First-principles data

C10H3Cl6NO in P2_1, monoclinic / hybrid DFT (HSE06) / theoretical least direct gap: 3.94 eV / theoretical band gap with spin-orbit coupling: 3.94 eV
Y2Cr3O12 in P-1 / hybrid DFT (HSE06) / theoretical least direct gap: 3.35 eV / theoretical band gap with spin-orbit coupling: 3.30 eV
Cu2HgI2Cl2 in P2, monoclinic / hybrid DFT (HSE06) / theoretical least direct gap: 1.50 eV / theoretical band gap with spin-orbit coupling: 1.40 eV / theoretical least direct gap with spin-orbit coupling: 1.40 eV
CaGa2Br4 in C2/m / hybrid DFT (HSE06) / theoretical least direct gap: 2.87 eV / theoretical band gap with spin-orbit coupling: 2.85 eV